Simulation summary

HSE06 predicts that hexagonal indium mononitride (10-10) (6.1 Å thick film) has a VBM depth below vacuum of 5.7 eV.
rVV10 gives a 2D slab of orthorhombic germanium(II) sulfide (1 layer thick) a cleavage energy of 0.5 J m-2.
PET-MAD-S 1.6+D3(BJ) (machine-learned potential) predicts that the point defect Pb(Al) (4-fold site) in scandium aluminum carbide ScAl3C3 (P63/mmc, hexagonal) (1 out of 24) has a substitution energy E_sub of 4.1 eV.
PBEsol predicts that Ge substituting for N (site 1 of 4) in YGa3N4 (P3m1) (25% Ge) has a length of lattice vector a of 3.204 Å, a c lattice constant of 12.93 Å, an avg. dopant–NN distance (4 neighbors) of 2.896 Å and an atomic volume change ΔΩ/Ω_0 of 11.80 %.
PBE predicts that CrB-type scandium monosilicide (001) (Cmcm, orthorhombic) (9.1 Å thick film) has a N(E) within ~0.2 eV of E_F of 0.525 states/eV per atom.
PBEsol predicts that the tantalum niobium vanadium nitride TaNb4VN6 (Amm2, orthorhombic) has a N(E) within ~0.4 eV of E_F of 0.243 states/eV per atom and an alloy formation enthalpy from the P-62m parent compounds TaNb5N6 and TaV5N6 of 17.38 meV/atom.
r2SCAN gives Ta2NbPC2 (Pm, monoclinic) a length of lattice vector a of 5.532 Å, a length of lattice vector b of 3.035 Å, a c lattice constant of 5.640 Å, a ρ_calc of 10.13 g cm⁻³, an average distance from each atom to its closest neighbor of 2.198 Å and a mean nearest-neighbour (NN) distance of phosphorus for a coordination number of 5 of 2.513 Å.
rev-vdW-DF2 gives HfSnSe2Te2 (Pm, monoclinic) a N(E) within ~0.4 eV of E_F of 0.300 states/eV per atom.
MACE-MPA-0 (machine-learned potential) predicts that PtPdTe2Se2 (Pm, monoclinic) (remark: doubtful: it includes the strain energy of another functional's geometry) has a heat of formation of -0.3 eV atom⁻¹.
SevenNet-l3i5 (machine-learned potential) gives LiBiHf2O6 (R3) a volume of 13 Å³ per atom.
PBE gives CsCl-type HfCo a N(E) within ~0.2 eV of E_F of 0.757 states/eV per atom, a mean magnitude of the group velocity on the Fermi surface of 4.000 10⁵ m/s and a maximum atom-resolved spin moment of 1.028 μB.
LDA gives a (001) surface slab of strontium monosulfide (SrS) (roughly 9 Å in thickness, outermost Sr sites occupied by Pb) a calculated lowest direct band-gap energy E_dir of 0.926 eV.
PBE predicts that the point defect Al(Si) (site 2 of 4) in iridium platinum nickel silicide Ir2PtNiSi4 (Pm, monoclinic) (1 out of 16) has a substitution energy E_sub of -0.1 eV.
r2SCAN predicts that the (110) surface of zinc-blende AlAs (F-43m) (16.1 Å film) has an average distance from each atom to its closest neighbor of 2.442 Å, a film thickness t from the outermost nuclear positions of 14.48 Å and a separation of the closest pair of atoms of 2.416 Å.
LDA predicts that the point defect Bi(Mo) in ordered W0.5Mo0.5S2 (P-6m2, hexagonal) (1 out of 4) (remark: doubtful: it includes the strain energy of another functional's geometry) has a substitution energy E_sub of 6.6 eV.
PBEsol gives ordered Hf0.25Zr0.75O2 (Pmm2, orthorhombic) a length of lattice vector a of 3.578 Å, a length of lattice vector b of 7.154 Å and a c lattice constant of 5.163 Å.
LDA (VWN) gives rock salt hafnium(III) nitride (110) (Fm-3m, cubic) (9.6 Å thick film) (remark: doubtful: it includes the strain energy of another functional's geometry) a surface formation energy of 3.1 J m-2.
PBEsol gives a 2D slab of NbSe2Br2 (P-1, triclinic) (thickness of 2 layers) an electron affinity of 4.2 eV.
PBE+D3(BJ) gives a 2D slab of ordered Hf0.5Zr0.5S0.5Se1.5 (Pm, monoclinic) (thickness of 2 layers) a VBM depth below vacuum of 5.6 eV.
PBEsol predicts that the point defect In(Ge) in GeSi5 (P-3m1, trigonal) (1 out of 8) has a length of lattice vector a of 3.857 Å, a c lattice constant of 19.20 Å, an avg. dopant–NN distance (4 neighbors) of 2.514 Å and an atomic volume change ΔΩ/Ω_0 of 0.884 %.
MACE-MPA-0 (machine-learned potential) gives the (001) surface of InNbO4 (P2/c) (5.1 Å film) a surface formation energy of 1.0 J m-2.
optB86b-vdW predicts that ordered PbSe0.8Te0.2 (100) (C2/m, monoclinic) (12.6 Å thick film) has a VBM depth below vacuum of 4.7 eV.
PBEsol predicts that GaAlNAs (R3m, rhombohedral) has a N(E) within ~0.2 eV of E_F of 0.142 states/eV per atom.
PET-OMat-S (machine-learned potential) predicts that Fe8Co4Ni3Pd intermetallic (Pmm2, orthorhombic) has a heat of formation of 0.0 eV atom⁻¹.
PBEsol predicts that a sheet of CoNiBr4 (C2/m) (2 layers) has a VBM depth below vacuum of 5.8 eV.
PBEsol predicts that the (110) surface of VAl (P4/mmm) (3.8 Å film) (remark: doubtful: it includes the strain energy of another functional's geometry) has a surface formation energy of 2.0 J m-2.
GFN1-xTB (tight binding) predicts that ordered Sn0.3Si0.2Ge0.5 (R3m, rhombohedral) has a Voigt–Reuss–Hill shear modulus of 22.98 GPa, an E_VRH of 61.82 GPa, a C11 of 97.15 GPa, a C12 of 50.78 GPa, a C13 of 47.81 GPa and a C33 of 111.9 GPa.
PBE predicts that a sheet of TaNbSe2Te2 has a N(E) within ~0.4 eV of E_F of 0.707 states/eV per atom.
In the lab, Sc (P63/mmc) shows a = 3.309, c = 5.274 Å (hcp, 298 K) and a density of 2.992 g/cm³ (alpha, hcp, 298 K, pycnometer). LDA gives hcp Sc (P63/mmc) a length of lattice vector a of 3.231 Å, a c lattice constant of 4.987 Å, a ρ_calc of 3.311 g cm⁻³, an average distance from each atom to its closest neighbor of 3.114 Å and a mean nearest-neighbour (NN) distance of scandium for a coordination number of 12 of 3.173 Å.
r2SCAN gives the (010) face of nickel diantimonide (NiSb2) (Pnnm, orthorhombic) (9.5 Å thick film) a work function Φ of 4.7 eV.
PBE predicts that ordered Sn0.5Ge1.5SiN4 (Pm, monoclinic) has a length of lattice vector a of 8.046 Å, a length of lattice vector b of 3.095 Å and a c lattice constant of 8.133 Å.
LDA gives the hafnium niobium selenide HfNbSe4 (P2/m, monoclinic) a N(E) within ~0.2 eV of E_F of 0.436 states/eV per atom.